When Rb2ThPbSeS3 [Pm] is calculated with r2SCAN, the E_f is -1.63 eV per atom.